First-principles data

With MACE-MPA-0+D3(BJ) (machine-learned potential), we obtain for tetragonal Bi1 O2 Sc1 Te1 [I4mm, No. 107] a volume of 17.9 Å³/atom.

Calculations on orthorhombic Co4 Fe9 Mn3 [Pmmm, No. 47] (-0.75% uniaxial strain along [001]) with PBE yield a volume of 11.4 Å³/atom.